According to rev-vdW-DF2//r2SCAN+rVV10, the reaction [C4H10O3Si]H* + RuO4 → [C4H10O3Si]ORuO2(OH)* at a full inhibitor layer of butyltrihydroxysilane (bound by Si(nBu)(OH)3 → SiC4H11O3* + ½ H2; 5.1 per nm²) on clean ruthenium (0001) surface (supercell area of 1.57 nm²) (remark: not checked against measurements) has an energy of the transition state with respect to the separated reactants of 0.67 eV and an energy of the adsorbed products relative to the separated reactants of -1.33 eV.

At the rev-vdW-DF2//r2SCAN+rVV10 level, the reaction MoCl5 → MoCl4* + Cl* at a full inhibitor layer of p-toluidine (bound by toluidine → C7H8N* + ½ H2; 5.6 per nm²) on clean (100) surface of TiN (supercell area of 1.78 nm²) (remark: not checked against measurements; the top may be a constrained point on the way into the layer) shows an energy of the transition state with respect to the separated reactants of 6.16 eV and a change in transition-state energy on inhibition, inhibited minus uninhibited, most favourable site on each surface of 10.99 eV.

According to r2SCAN+rVV10, the reaction [C6H6N]* + GaCl3 → Cl* + [C6H6N]GaCl2 at a full inhibitor layer of aniline (bound by aniline + OH* → C6H6N* + H2O; 4.2 per nm²) on a-HfO2 (6.7 OH/nm²) (supercell area of 1.19 nm²) (remark: not checked against measurements; from a constrained structure, not a true saddle; one patch of a glass that a learned potential made; the top may be a constrained point on the way into the layer) has an energy of the transition state with respect to the separated reactants of -0.15 eV.

At the rev-vdW-DF2//r2SCAN+rVV10 level, the reaction Hf(NMe2)4 → C8H23HfN4* + H* (by C-H scission; Hf(NMe2)4 = tetrakis(dimethylamido)hafnium) at a full inhibitor layer of (3-aminopropyl)triethoxysilane (bound by APTES → SiC7H18NO2* + C2H5O*; 1.3 per nm²), less one molecule per cell, on bare W(110) (1.48 nm² cell) (remark: not checked against measurements; an unconfirmed saddle) shows an energy of the transition state with respect to the separated reactants of -1.44 eV, a reaction barrier from the adsorbed state of 0.58 eV and a change in transition-state energy on inhibition, inhibited minus uninhibited, most favourable site on each surface of 1.59 eV.

At the optB88-vdW//r2SCAN+rVV10 level, the reaction HfCp(NMe2)3 → Hf(C5H5)(NMe2)2* + NMe2* (HfCp(NMe2)3 = (cyclopentadienyl)tris(dimethylamido)hafnium) at a full inhibitor layer of thiophene (bound by thiophene → C4H3S* + ½ H2; 4.7 per nm²), less one molecule per cell, on bare Cu(111) (1.48 nm² cell) (remark: not checked against measurements; a surface atom is drawn up, over an unknown barrier; an unconfirmed saddle; the inhibitors move aside, over an unknown barrier) shows an energy of the transition state with respect to the separated reactants of 1.04 eV, a reaction barrier from the adsorbed state of 1.96 eV and a change in transition-state energy on inhibition, inhibited minus uninhibited, most favourable site on each surface of 1.44 eV.

At the r2SCAN+rVV10 level, the reaction O-H* + Ru(EtCp)2 → O-Ru(EtCp)* + EtCpH (Ru(EtCp)2 = bis(ethylcyclopentadienyl)ruthenium) at a full inhibitor layer of (3-aminopropyl)triethoxysilane (bound by APTES + H* → SiC7H18NO2* + C2H6O; 0.7 per nm²) on methylated amorphous SiO2 with 2.8 × 10¹⁴ Si-CH3/cm² and 1.4 × 10¹⁴ OH/cm² (SiOCH model) (supercell area of 1.45 nm²) (remark: not checked against measurements; one patch of a glass that a learned potential made; the slab may have a lower form) shows an energy of the transition state with respect to the separated reactants of 1.95 eV, a reaction barrier from the adsorbed state of 2.76 eV, a change in transition-state energy on inhibition, inhibited minus uninhibited, most favourable site on each surface of 0.77 eV, an energy of the adsorbed products relative to the separated reactants of 1.18 eV and an overall reaction energy, separated reactants to separated products of 2.65 eV.